Computed values

Within DFT-PBEsol, a two-dimensional crystal of VS2 (with the lattice vectors of TaS2) is found to have an E_vac − E_F of 6.1 eV.
A two-dimensional crystal of CrNb2S6 was studied in DFT-PBE, where its E_vac − E_F equals 5.7 eV.